rhombohedral scandium indium aluminum nitride Sc₃InAlN₅ [R3m, No. 160] ((0001) in-plane biaxial strain of +3%, no out-of-plane cell relaxation) was studied in PBEsol, where its mean distance to the closest neighbouring atom equals 2.240 Å, its minimum first-shell distance around N equals 2.164 Å and its distance from nitrogen to the furthest atom in its first coordination sphere equals 2.359 Å.
MgZn6O7 [C2/m] (on the lattice of CdZn6O7) was studied in PBE, where its mean distance to the closest neighbouring atom equals 2.189 Å and its average of the 6 shortest interatomic distances from the Mg site equals 2.180 Å.
Within PBEsol, cubic Na₃AsS₄ [I4̄3m, No. 217] (with the lattice vectors of Na₃PS₄) is found to have a mean distance to the closest neighbouring atom of 2.430 Å and an average of the 4 shortest interatomic distances from the As site of 2.189 Å.
tetragonal Sr₂NaSiBr [P4mm, No. 99] (with the lattice vectors of NaSr₂SiI) was studied in r2SCAN, where its mean distance to the closest neighbouring atom equals 2.993 Å and its average of the 4 shortest interatomic distances from the Br site equals 3.199 Å.
Within PBEsol, trigonal Co-Pd-Cu compound CoPdCu [P3̄m1, No. 164] ((0001) in-plane biaxial strain of +1.5%, no out-of-plane cell relaxation) is found to have a mean distance to the closest neighbouring atom of 2.568 Å, a minimum first-shell distance around Cu of 2.517 Å and a distance from copper to the furthest atom in its first coordination sphere of 2.650 Å.
A sheet of HfSn2Te3S2Se (-0.5% biaxial strain in its plane) was studied in PBE, where its mean distance to the closest neighbouring atom equals 2.680 Å, its vertical distance between the top and bottom atoms equals 3.591 Å, its minimum first-shell distance around Sn equals 2.598 Å and its distance from tin to the furthest atom in its first coordination sphere equals 3.064 Å.
orthorhombic TiGeO₄ [Cmmm, No. 65] (with the lattice vectors of SnGeO₄) was studied in PBEsol, where its mean distance to the closest neighbouring atom equals 1.969 Å and its average of the 6 shortest interatomic distances from the Ti site equals 2.002 Å.
cubic perovskite ZrBaO₃ ((110) in-plane biaxial strain of +2%, no out-of-plane cell relaxation) was studied in PBEsol, where its mean distance to the closest neighbouring atom equals 2.290 Å, its minimum first-shell distance around Zr equals 2.116 Å and its distance from zirconium to the furthest atom in its first coordination sphere equals 2.137 Å.
Within PBEsol, orthorhombic titanium palladium silicide TiPdSi₂ [Pmc2₁, No. 26] ((001) in-plane biaxial strain of +3%, no out-of-plane cell relaxation) is found to have a mean distance to the closest neighbouring atom of 2.501 Å, a minimum first-shell distance around Si of 2.494 Å and a distance from silicon to the furthest atom in its first coordination sphere of 2.895 Å.
Within r2SCAN, KLaTi2O6 [I-42m] (on the lattice of KLaZr2O6) is found to have a mean distance to the closest neighbouring atom of 2.202 Å and an average of the 6 shortest interatomic distances from the Ti site of 2.071 Å.
monoclinic ordered TiSe₀.₇₅Te₁.₂₅ [Pm, No. 6] (with the lattice vectors of Mo₄Se₃Te₅) was studied in r2SCAN+D3(BJ), where its mean distance to the closest neighbouring atom equals 2.596 Å and its average of the 8 shortest interatomic distances from the Ti site equals 2.835 Å.
trigonal SnZrSSe₃ [P3m1, No. 156] ((0001) in-plane biaxial strain of +2%, no out-of-plane cell relaxation) was studied in PBE+D3(BJ), where its mean distance to the closest neighbouring atom equals 2.680 Å, its minimum first-shell distance around Se equals 2.727 Å and its distance from selenium to the furthest atom in its first coordination sphere equals 2.730 Å.